Simulation summary

1. defect complex of an oxygen vacancy and an added hydrogen atom near the a-HfO2/a-InGaZnO4 heterointerface, 1.9 Å into the a-HfO2 from interface 1: r²SCAN (remark: one site in one model; includes a wider rearrangement of the stack; a lower structure may be missing; the passivant doesn't stay bonded at the defect; not checked against measurements) reaction energy for defect passivation using H2 molecules as source or sink of atoms, Fermi level at the middle of the amorphous InGaZnO4 band gap (exothermic negative) -2.50 eV
2. Al_Ga with added H near the a-HfO2/a-InGa3Zn2O8 interface, 3.0 Å into the a-InGa3Zn2O8 from interface 1: r²SCAN (remark: one site in one model; not checked against measurements) reaction energy for defect passivation using H2 molecules as source or sink of atoms, Fermi level at the middle of the amorphous InGa3Zn2O8 band gap (exothermic negative) -1.80 eV
3. an In vacancy with added 2 H near the interface of amorphous Al2O3 on amorphous In3GaZn2O8, 2.3 Å into the amorphous In3GaZn2O8 from interface 1: r²SCAN (remark: one site in one model; not checked against measurements) reaction energy for defect passivation using H2 molecules as source or sink of atoms, Fermi level at the middle of the amorphous In3GaZn2O8 band gap (exothermic negative) -4.64 eV
4. defect complex of an oxygen vacancy and an added hydrogen atom near the a-Al2O3/a-InGaZn4O7 heterointerface, 0.1 Å into the a-Al2O3 from interface 1: r²SCAN (remark: one site in one model; a nearby site is lower; a lower state of another sort isn't counted; a lower structure may be missing; the passivant doesn't stay bonded at the defect; includes a wider rearrangement of the stack; not checked against measurements) reaction energy for defect passivation using H2 molecules as source or sink of atoms, Fermi level at the middle of the amorphous InGaZn4O7 band gap (exothermic negative) -0.51 eV
5. defect complex of an oxygen vacancy and an added hydrogen atom near the a-Al2O3/a-InGa3Zn2O8 heterointerface, 2.0 Å into the a-Al2O3 from interface 1: r²SCAN (remark: one site in one model; includes a wider rearrangement of the stack; an unsure charge correction; a lower structure may be missing; the passivant doesn't stay bonded at the defect; not checked against measurements) reaction energy for defect passivation using H2 molecules as source or sink of atoms, Fermi level at the middle of the amorphous InGa3Zn2O8 band gap (exothermic negative) -2.26 eV
6. Mg_In with added H near the a-HfO2/a-In3GaZn2O8 interface, 3.2 Å into the a-In3GaZn2O8 from interface 1: r²SCAN (remark: one site in one model; not checked against measurements) reaction energy for defect passivation using H2 molecules as source or sink of atoms, Fermi level at the middle of the amorphous In3GaZn2O8 band gap (exothermic negative) -1.51 eV
7. Al_Zn with added H near the a-HfO2/a-InGaZn4O7 interface, 6.8 Å into the a-InGaZn4O7 from interface 1: HSE (remark: one site in one model; not checked against measurements) reaction energy for defect passivation using H2 molecules as source or sink of atoms, Fermi level at the middle of the amorphous InGaZn4O7 band gap (exothermic negative) -1.21 eV
8. near-interfacial C DB (three back bonds to Si) with added H in a stack of SiO2 on {0001}-oriented 4H-SiC, 0.9 Å inside 4H-SiC from interface 2, SiO2/4H-SiC on the (000-1) C face: r²SCAN (remark: one site in one model; a lower structure may be missing; the same calculation in HSE06 missed its lab check) ΔE_pass (molecular H2 reference, E_F at 4H-SiC midgap, negative if exothermic) -1.95 eV
9. an N dangling bond (backed by two Si) with added H near the interface of SiO2 on Si3N4, 3.7 Å into the amorphous Si3N4 from interface 2: HISS (remark: one site in one model; a lower structure may be missing; not checked against measurements) reaction energy for defect passivation using H2 molecules as source or sink of atoms, Fermi level at the middle of the amorphous Si3N4 band gap (exothermic negative) -1.88 eV
10. O vacancy decorated with 2 H atoms near the amorphous Al2O3/amorphous InGaZnO4 interface, 0.2 Å into the a-InGaZnO4 from interface 1: HSE (remark: one site in one model; a lower structure may be missing; the passivant doesn't stay bonded at the defect; an unsure charge correction; its depth differs with its charge; not checked against measurements) reaction energy for defect passivation using H2 molecules as source or sink of atoms, Fermi level at the middle of the amorphous InGaZnO4 band gap (exothermic negative) -3.06 eV
11. Si dangling bond (backed by two O and one Si) with added H near the interface of SiO2 on Si(110), 1.4 Å into the a-SiO2 from interface 1: HSE (remark: one site in one model; a lower structure may be missing; this method missed its lab check) reaction energy ΔE for passivation with a reservoir of H2 molecules (Fermi level in the middle of the silicon band gap, negative when exothermic) -1.49 eV
12. Sn_Ga with added H near the a-SiO2/a-InGaZnO4 interface, 6.3 Å into the a-InGaZnO4 from interface 1: HSE (remark: one site in one model; an unsure charge correction; not checked against measurements) reaction energy for defect passivation using H2 molecules as source or sink of atoms, Fermi level at the middle of the amorphous InGaZnO4 band gap (exothermic negative) -1.81 eV
13. N dangling bond (backed by two Si) with added H near the interface of nitrided SiO2 on Si0.75Ge0.25(110) strained to Si, depth in Si0.75Ge0.25 = 0.2 Å, relative to interface 2: r²SCAN (remark: one site in one model; the defect moves or rebonds away from this site; a lower structure may be missing; the same calculation in HSE06 missed its lab check) energy change upon passivation, with atoms supplied by or released as H2 molecules and the Fermi energy at the center of the Si0.75Ge0.25 bandgap (negative when exothermic) -1.04 eV
14. an O dangling bond (backed by two Hf) with added H near the interface of amorphous HfO2 on monolayer WSe2, 1.1 Å into the amorphous HfO2 from interface 1: HSE06+D3(BJ) (remark: one site in one model; a lower structure may be missing; not checked against measurements) passivation reaction energy (negative if exothermic) exchanging atoms with H2 molecules (Fermi level at mid-gap of monolayer WSe2) -0.81 eV
15. H-decorated N dangling bond at an Si–N–Si site close to the Si3N4-on-Si(001) interface, 1.4 Å into the a-Si3N4 from interface 2: r²SCAN (remark: one site in one model; a lower structure may be missing; not checked against measurements) reaction energy ΔE for passivation with a reservoir of H2 molecules (Fermi level in the middle of the silicon band gap, negative when exothermic) -1.48 eV
16. H-decorated N dangling bond at an Si–N–Si site close to the Si4O5N2-on-Si(001) interface, 3.7 Å into the a-Si4O5N2 from interface 2: r²SCAN (remark: one site in one model; a lower structure may be missing; not checked against measurements) reaction energy ΔE for passivation with a reservoir of H2 molecules (Fermi level in the middle of the silicon band gap, negative when exothermic) -2.07 eV
17. O vacancy decorated with 2 H atoms near the amorphous HfO2/amorphous In2O3 interface, 0.0 Å into the a-HfO2 from interface 1: HSE (remark: one site in one model; a lower structure may be missing; the passivant doesn't stay bonded at the defect; a nearby site is lower; a lower state of another sort isn't counted; its depth differs with its charge; not checked against measurements) reaction energy for defect passivation using H2 molecules as source or sink of atoms, Fermi level at the middle of the amorphous In2O3 band gap (exothermic negative) -3.73 eV
18. Al-for-In substitution with H introduced near the bixbyite In2O3(001)/amorphous Al2O3 heterointerface, at a depth of 6.6 Å from interface 1 in bixbyite In2O3: HSE (remark: one site in one model; not checked against measurements) ΔE_rxn of passivation at E_F = (E_c + E_v)/2 of bixbyite In2O3 (reference: H2 molecules, negative = exothermic) -1.72 eV
19. threefold-coordinated Si defect (bonded to three Si) to which H is added, near the interface of HfO2 on (001)-oriented Si, interface 1 (HfO2 on the upper Si(001) face), 0.6 Å into the Si: HISS (remark: one site in one model; a lower structure may be missing; the same calculation in HSE06 missed its lab check) reaction energy ΔE for passivation with a reservoir of H2 molecules (Fermi level in the middle of the silicon band gap, negative when exothermic) -1.10 eV
20. Ge dangling bond (backed by two O and one Ge) with added H near the interface of GeO2 on Ge(001) (model 2), 1.2 Å into the a-GeO2 from interface 1: r²SCAN (remark: one site in one model; a lower structure may be missing; not checked against measurements) reaction energy ΔE for passivation with a reservoir of H2 molecules (Fermi level in the middle of the germanium band gap, negative when exothermic) -0.73 eV